ScSeO₄ (Pc, #7); r²SCAN; Sc 3d electron count per atom (filled states) 1.2; band center ε_3d − E_VBM of occupied Sc states -2.82 eV; Se 4p electron count per atom (filled states) 1.7; band center ε_4p − E_VBM of occupied Se states -5.67 eV; O 2p electron count per atom (filled states) 4.9; band center ε_2p − E_VBM of occupied O states -2.88 eV
Ga₃Zn₃Ti₂ (Pmmm, #47); r²SCAN; unscreened free-carrier plasma energy ħω_p 4.95 eV; smallest eigenvalue of the unscreened plasma frequency tensor 4.85 eV; ħω of the lowest plasmon 15.05 eV; α_s (opaque sample) 48 %; visible light transmittance of a 10 nm film 20 %; bandwidth of hyperbolic dispersion 0.00 eV
Sc5Ir4Pt (P4/mmm); r²SCAN; ρλ along the worst axis 33.3 ×10⁻¹⁶ Ω m²
Y2Pt3AgGa4 (P-4m2); r²SCAN; Ga 4s electron count per atom (filled states) 1.2; occupied Ga 4s band center relative to the Fermi level -7.02 eV; Ga 4p electron count per atom (filled states) 2.3; occupied Ga 4p band center relative to the Fermi level -3.35 eV
RuYSb (Pnma, #62); r²SCAN; unscreened plasma frequency 1.85 eV; rms band velocity at the Fermi level 2.66 ×10⁵ m/s; interconnect figure of merit ρλ 42.0 ×10⁻¹⁶ Ω m²; min. plasma freq. 1.57 eV; largest principal value of ω_p 2.08 eV; figure of merit ρλ along the optimal transport axis 32.2 ×10⁻¹⁶ Ω m²
Ga₂Zn₂Hf (Cmcm, #63); r²SCAN; bulk modulus K 110 GPa
CuKCsAs (P2₁/m, #11); r2SCAN+rVV10; ΔE(VB1–VB2) 0.50 eV
HfSc₂YS₆ (R3, #146); r²SCAN; net magnetization 0.1 Bohr magnetons per atom
Sn₂Pd₃Ca₂ (C2/m, #12); r²SCAN; density of states at the Fermi level 0.36 per eV per atom
Fe₂PSe₃ (Pm, #6); r²SCAN; principal component of the electric field gradient at the phosphorus site 10.1 ×10²¹ V/m²; asymmetry parameter of the electric field gradient at P 0.44
CoCs₄O₄ (I-42m, #121); r2SCAN+U+rVV10; calculated direct gap E_g^dir 2.00 eV
Ga₂SO₉TeH₂ (P2₁/m, #11); r2SCAN+rVV10; unsigned quadrupole coupling constant (QCC) of S 5.32 MHz; max. NQR freq. (S) 2.85 MHz
AuAc₂As₂O (C2/m, #12); r²SCAN; mean atomic volume 24 Å³ per atom
Cu₅Pt₅Y₂ (Pmmm, #47); r²SCAN; density of states at the Fermi level 0.39 per eV per atom
Cu₄Mg₂Sr₃ (C2/m, #12); r²SCAN; mean net atomic charge of Sr from Bader analysis 1.24 e; mean net atomic charge of Mg from Bader analysis 1.04 e; mean net atomic charge of Cu from Bader analysis -1.45 e
AlCuCl₅ (C2/c, #15); r2SCAN+rVV10; effective mass of holes in the c direction 2.6 mₑ; effective hole mass parallel to b 4.0 mₑ; hole effective mass along a* 5.5 mₑ